TiAgCu4 (space group F-43m), +4.5% shear strain between [001] and [110] / EAM (force field) (remark: without LO-TO splitting) / top optical phonon 360 cm⁻¹
Sc4PdNi2Cu (space group R-3m), +1% biaxial strain in the (10-10) plane, other dimensions held / DFT (r2SCAN) (remark: without LO-TO splitting) / top optical phonon 254 cm⁻¹
Mg3BeSeTeS2 (space group Cm), under uniaxial strain of +1.6% in the [010] direction, other dimensions fixed / DFT-PBEsol (remark: without LO-TO splitting) / top optical phonon 490 cm⁻¹
hcp aluminum (space group P63/mmc), under uniaxial strain of +1.6% in the [0001] direction, other dimensions fixed / DFT (LDA) (remark: without LO-TO splitting) / top optical phonon 300 cm⁻¹
1T-titanium(IV) sulfide, uniaxial strain ∥ [11-20]: -1% / HSE06+D3(BJ) (remark: without LO-TO splitting) / top optical phonon 419 cm⁻¹
Ag2CuZr (space group I4/mmm) / BEEF-vdW (remark: without LO-TO splitting) / top optical phonon 193 cm⁻¹
Ba2MgS3 (space group P-3m1) / hybrid DFT (HSE06) (remark: without LO-TO splitting) / top optical phonon 296 cm⁻¹
GeSn6C (space group P3m1) / PET-MAD-S 1.6 (machine-learned potential) (remark: without LO-TO splitting) / top optical phonon 539 cm⁻¹